formula	symmetry	case	functional	result
CrMoP2	P-6m2, no. 187	P-6m2 order with 12% unlike pairs	PET-OMat-S (machine-learned potential)	V/N 13.5 Å^3/atom
MgAu2CoC	P4/mmm, no. 123	on the lattice of MgRh2CoC	rev-vdW-DF2	near-Fermi-level density of states (DOS, window half-width ≈ 0.2 eV) 0.565 states/eV per atom; degree of spin polarisation around EF -43.39 %; highest spin moment of any atom 0.873 μ_B
LaYScAlO6	R3, no. 146	-1% uniaxial strain along [11-20]	LDA	V/N 11.9 Å^3/atom
Ir3Si	I4/mcm, no. 140	+4.5% biaxial strain in the (001) plane, other dimensions held	r2SCAN+rVV10	near-Fermi-level density of states (DOS, window half-width ≈ 0.2 eV) 0.727 states/eV per atom